First-principles data

Q: What does r2SCAN+U give for monoclinic Mn$_2$Bi$_3$O$_7$ (space group No. 4)?
A: The hole effective mass along the b axis is 2.1 mₑ, the a-axis hole effective mass is 3.1 mₑ and the effective hole mass along the ab-plane normal is 48 mₑ.

Task: estimate the r2SCAN+rVV10 result for orthorhombic CuLaCaTeSe$_2$ (space group No. 63).
Answer: a-axis hole effective mass 0.27 mₑ, effective hole mass along the crystallographic c axis 1.8 mₑ and hole effective mass along the b axis 11 mₑ